Simulation summary

crystal & symmetry & theory & Voigt–Reuss–Hill shear modulus [GPa] & Hill Young's modulus E$_{H}$ [GPa] & C11 [GPa] & C12 [GPa] & C13 [GPa] & C33 [GPa] \\
\hline
In$_{3}$P$_{2}$As & I$\bar{4}$m2, no. 119 & PET-OMat-S (machine-learned potential) & 29.37 & 74.58 & 99.41 & 21.44 & 41.13 & 79.20 \\